First-principles data

bixbyite In2O3 (space group Ia-3), oxygen-site nitrogen next to indium-site gallium (N_{O}–Ga_{In}), charge 0, spin 1/2, on the In site with 6 O at a mean 2.19 Å, about C1 symmetry, nucleus: In with 5 O at 2.17 to 2.21 Å and 1 N at 2.25 Å, 2.25 Å from the atom with the most spin by r2SCAN on HSE06 geometries → quadrupole coupling eQVzz/h of ¹¹⁵In 154 MHz, net spin on the atom (in its Voronoi cell) -0.003 electrons